Computed values

Within binary-encounter-Bethe (BEB) theory on G0W0 levels//ωB97X-D3(BJ), gaseous ZrCl3(NMe2) (name: trichloro(dimethylamido)zirconium) (remark: not checked against measurements) is found to have a total ionization cross section at an incident electron energy of 10 eV of 0.0507 Å², a total ionization cross section at an incident electron energy of 12 eV of 0.422 Å², a total ionization cross section at an incident electron energy of 15 eV of 3.27 Å², a total ionization cross section at an incident electron energy of 20 eV of 8.67 Å², a total ionization cross section at an incident electron energy of 30 eV of 15.9 Å² and a total ionization cross section at an incident electron energy of 50 eV of 21.7 Å².

Within binary-encounter-Bethe (BEB) theory on Hartree-Fock orbitals with an ωB97M-V threshold, gaseous Mn(OH)(hfac) (name: (hexafluoroacetylacetonato)(hydroxo)manganese) (remark: not checked against measurements) is found to have a total ionization cross section at an incident electron energy of 10 eV of 0.00784 Å², a total ionization cross section at an incident electron energy of 12 eV of 0.199 Å², a total ionization cross section at an incident electron energy of 15 eV of 0.911 Å², a total ionization cross section at an incident electron energy of 20 eV of 2.85 Å², a total ionization cross section at an incident electron energy of 30 eV of 8.30 Å² and a total ionization cross section at an incident electron energy of 50 eV of 14.9 Å².

gaseous Cu(OH)(dmap) (name: (1-dimethylamino-2-propoxo)(hydroxo)copper) was studied in binary-encounter-Bethe (BEB) theory on G0W0 levels//ωB97X-D3(BJ) (remark: not checked against measurements), where its total ionization cross section at an incident electron energy of 10 eV equals 0.171 Å², its total ionization cross section at an incident electron energy of 12 eV equals 0.851 Å², its total ionization cross section at an incident electron energy of 15 eV equals 2.56 Å², its total ionization cross section at an incident electron energy of 20 eV equals 6.66 Å², its total ionization cross section at an incident electron energy of 30 eV equals 13.3 Å² and its total ionization cross section at an incident electron energy of 50 eV equals 19.9 Å².

gaseous AlI2 (name: aluminium diiodide) was studied in binary-encounter-Bethe (BEB) theory on G0W0 levels//ωB97X-D3(BJ) (remark: not checked against measurements), where its total ionization cross section at an incident electron energy of 10 eV equals 0.322 Å², its total ionization cross section at an incident electron energy of 12 eV equals 2.05 Å², its total ionization cross section at an incident electron energy of 15 eV equals 5.14 Å², its total ionization cross section at an incident electron energy of 20 eV equals 8.97 Å², its total ionization cross section at an incident electron energy of 30 eV equals 13.0 Å² and its total ionization cross section at an incident electron energy of 50 eV equals 14.8 Å².

gaseous Mo(NtBu)F2 (name: (tert-butylimido)difluoromolybdenum) was studied in binary-encounter-Bethe (BEB) theory on Hartree-Fock orbitals with an ωB97M-V threshold (remark: not checked against measurements), where its total ionization cross section at an incident electron energy of 10 eV equals 0.0895 Å² and its total ionization cross section at an incident electron energy of 12 eV equals 0.312 Å².

Within binary-encounter-Bethe (BEB) theory on G0W0 levels//ωB97X-D3(BJ), gaseous IrHCl3 (name: trichlorohydridoiridium) (remark: not checked against measurements) is found to have a total ionization cross section at an incident electron energy of 10 eV of 0.0301 Å², a total ionization cross section at an incident electron energy of 12 eV of 0.556 Å², a total ionization cross section at an incident electron energy of 15 eV of 2.53 Å², a total ionization cross section at an incident electron energy of 20 eV of 6.70 Å², a total ionization cross section at an incident electron energy of 30 eV of 12.0 Å² and a total ionization cross section at an incident electron energy of 50 eV of 16.0 Å².

Within binary-encounter-Bethe (BEB) theory on G0W0 levels//ωB97X-D3(BJ), gaseous AsH2(OtBu) (name: (tert-butoxy)arsine) (remark: not checked against measurements) is found to have a total ionization cross section at an incident electron energy of 10 eV of 0.0166 Å², a total ionization cross section at an incident electron energy of 12 eV of 0.580 Å², a total ionization cross section at an incident electron energy of 15 eV of 2.35 Å², a total ionization cross section at an incident electron energy of 20 eV of 6.44 Å², a total ionization cross section at an incident electron energy of 30 eV of 12.4 Å² and a total ionization cross section at an incident electron energy of 50 eV of 17.1 Å².

Within binary-encounter-Bethe (BEB) theory on G0W0 levels//ωB97X-D3(BJ), gaseous PtI4 (name: platinum tetraiodide) (remark: not checked against measurements) is found to have a total ionization cross section at an incident electron energy of 10 eV of 0.922 Å², a total ionization cross section at an incident electron energy of 12 eV of 4.04 Å², a total ionization cross section at an incident electron energy of 15 eV of 9.53 Å², a total ionization cross section at an incident electron energy of 20 eV of 16.6 Å², a total ionization cross section at an incident electron energy of 30 eV of 24.6 Å² and a total ionization cross section at an incident electron energy of 50 eV of 29.0 Å².

gaseous Zn(OH)(dmap) (name: (1-dimethylamino-2-propoxo)(hydroxo)zinc) was studied in binary-encounter-Bethe (BEB) theory on G0W0 levels//ωB97X-D3(BJ) (remark: not checked against measurements), where its total ionization cross section at an incident electron energy of 10 eV equals 0.121 Å², its total ionization cross section at an incident electron energy of 12 eV equals 0.817 Å², its total ionization cross section at an incident electron energy of 15 eV equals 2.64 Å², its total ionization cross section at an incident electron energy of 20 eV equals 6.99 Å², its total ionization cross section at an incident electron energy of 30 eV equals 13.8 Å² and its total ionization cross section at an incident electron energy of 50 eV equals 20.2 Å².

gaseous SeCl(NH2) (name: amidochloroselenium) was studied in binary-encounter-Bethe (BEB) theory on G0W0 levels//ωB97X-D3(BJ) (remark: not checked against measurements), where its total ionization cross section at an incident electron energy of 10 eV equals 0.181 Å², its total ionization cross section at an incident electron energy of 12 eV equals 0.740 Å², its total ionization cross section at an incident electron energy of 15 eV equals 2.27 Å², its total ionization cross section at an incident electron energy of 20 eV equals 4.73 Å², its total ionization cross section at an incident electron energy of 30 eV equals 7.96 Å² and its total ionization cross section at an incident electron energy of 50 eV equals 10.3 Å².

gaseous TiH(vinyl)3 (name: hydridotrivinyltitanium) was studied in binary-encounter-Bethe (BEB) theory on Hartree-Fock orbitals with an ωB97M-V threshold (remark: not checked against measurements), where its total ionization cross section at an incident electron energy of 10 eV equals 0.147 Å², its total ionization cross section at an incident electron energy of 12 eV equals 1.33 Å², its total ionization cross section at an incident electron energy of 15 eV equals 3.75 Å², its total ionization cross section at an incident electron energy of 20 eV equals 7.67 Å², its total ionization cross section at an incident electron energy of 30 eV equals 13.4 Å² and its total ionization cross section at an incident electron energy of 50 eV equals 17.9 Å².

Within binary-encounter-Bethe (BEB) theory on G0W0 levels//ωB97X-D3(BJ), gaseous SbH2(SH) (name: dihydrido(sulfanyl)antimony) (remark: not checked against measurements) is found to have a total ionization cross section at an incident electron energy of 10 eV of 0.104 Å², a total ionization cross section at an incident electron energy of 12 eV of 0.947 Å², a total ionization cross section at an incident electron energy of 15 eV of 2.76 Å², a total ionization cross section at an incident electron energy of 20 eV of 5.41 Å², a total ionization cross section at an incident electron energy of 30 eV of 8.53 Å² and a total ionization cross section at an incident electron energy of 50 eV of 10.2 Å².